Calculated properties

According to r²SCAN, a Ga atom (bonded to 4 O; 3.60 Å from the defect) at an O vacancy (charge +2; the missing O was bonded to 1 Ga and 2 Zn; nearest metals Zn at 2.3 Å, Zn at 3.0 Å, Ga at 3.4 Å, Zn at 3.5 Å and Ga at 3.6 Å) in amorphous InGaZnO4 (remark: not checked against measurements; a learned potential made the glass; includes a lasting rearrangement of the glass; without the cell's charged background, about 0.2 eV higher per unit of positive charge; with the core hole its sign may differ) has a Ga 1s binding energy shift in the initial-state approximation, relative to the Ga mean in the pristine film of -0.13 eV and an initial-state Ga 1s core-level shift (CLS) from the same atom's binding energy in the pristine structure of -0.38 eV.
According to r²SCAN, a Ga atom (bonded to 4 O; 3.73 Å from the defect) at interstitial H (charge -1; as H on metal; nearest metals Zn at 1.7 Å, Zn at 2.1 Å, Ga at 2.5 Å, In at 3.2 Å and Zn at 3.4 Å) in amorphous In-Ga-Zn oxide (In:Ga:Zn = 1:3:2) (remark: not checked against measurements; a learned potential made the glass; usually not the lowest form at this charge; without the cell's charged background, about 0.2 eV higher per unit of positive charge; with the core hole its sign may differ) has a Ga 1s binding energy shift in the initial-state approximation, relative to the Ga mean in the pristine film of -0.14 eV and an initial-state Ga 1s core-level shift (CLS) from the same atom's binding energy in the pristine structure of -0.28 eV.
According to r²SCAN, a Ga atom (bonded to 5 O; 3.82 Å from the defect) at an O vacancy holding one H (charge +1; as H on metal; the missing O was bonded to 2 In and 1 Ga; nearest metals Ga at 1.6 Å, In at 2.1 Å, In at 2.9 Å, In at 3.1 Å and Ga at 3.2 Å) in amorphous In-Ga-Zn-O (In:Ga:Zn = 4:2:3) (remark: not checked against measurements; a learned potential made the glass; without the cell's charged background, about 0.2 eV higher per unit of positive charge; with the core hole its sign may differ) has a Ga 1s binding energy shift in the initial-state approximation, relative to the Ga mean in the pristine film of -0.32 eV and an initial-state Ga 1s core-level shift (CLS) from the same atom's binding energy in the pristine structure of -0.06 eV.
According to r²SCAN, a Ga atom (bonded to 4 O; 3.31 Å from the defect) at interstitial H (charge -1; as a hydroxyl; nearest metals Zn at 2.6 Å, In at 2.7 Å, In at 2.7 Å, In at 2.8 Å and Zn at 3.0 Å) in amorphous In-Ga-Zn-O (In:Ga:Zn = 2:1:2) (remark: not checked against measurements; a learned potential made the glass; metals trap two of the electrons, and in HSE06 such forms are almost never as stable as charge +1; includes a lasting rearrangement of the glass; without the cell's charged background, about 0.2 eV higher per unit of positive charge; with the core hole its sign may differ) has a Ga 1s binding energy shift in the initial-state approximation, relative to the Ga mean in the pristine film of -0.07 eV and an initial-state Ga 1s core-level shift (CLS) from the same atom's binding energy in the pristine structure of 0.02 eV.